We ran DFT (PBEsol) on Au2SnU in R-3m and found that its density of electronic states g(E) within roughly 0.4 eV on either side of the Fermi level is 1.726 states/eV per atom and its largest on-site spin moment is 2.028 μ_B. We ran v2-sregTM on Cr2Hf2N5Ti in Imm2 and found that its density of electronic states g(E) within roughly 0.4 eV on either side of the Fermi level is 0.372 states/eV per atom, its spin polarization near the Fermi level is -6.91 % and its largest on-site spin moment is 2.488 μ_B. We ran DFT (r2SCAN) on a neutral Eu interstitial in EuPO4 in P21/c (24-atom cell) and found that its density of electronic states g(E) within roughly 0.4 eV on either side of the Fermi level is 0.556 states/eV per atom, its spin polarization near the Fermi level is 100 %, its net spin magnetic moment per cell is 33 μ_B and its largest on-site spin moment is 6.489 μ_B. When the neutral Ga vacancy (V_Ga) (site 2 of 2) in CaGa4 in P-1 (periodic cell with 25 atoms) is calculated with DFT (PBEsol), the density of electronic states g(E) within roughly 0.4 eV on either side of the Fermi level is 0.318 states/eV per atom. We ran vdW-DF-cx on IrRhTi4 in P4/mmm and found that its density of electronic states g(E) within roughly 0.4 eV on either side of the Fermi level is 0.596 states/eV per atom. We ran OFR2 on bcc iron and found that its density of electronic states g(E) within roughly 0.4 eV on either side of the Fermi level is 1.054 states/eV per atom, its spin polarization near the Fermi level is 10.98 % and its largest on-site spin moment is 2.307 μ_B. In the lab, it shows an ordered moment of 2.18 μB (for Fe, spin moment, 3d plus 4s, neutron diffraction). We ran HISS on the neutral Al vacancy (V_Al) in AlGa6La in P4/mmm (periodic cell with 32 atoms) and found that its density of electronic states g(E) within roughly 0.4 eV on either side of the Fermi level is 0.288 states/eV per atom. When substitutional Al on the In site (Al_In) (site 1 of 3) in AsIn3NSb in Imm2 (1 out of 15) is calculated with HSEsol, the density of electronic states g(E) within roughly 0.4 eV on either side of the Fermi level is 0.116 states/eV per atom.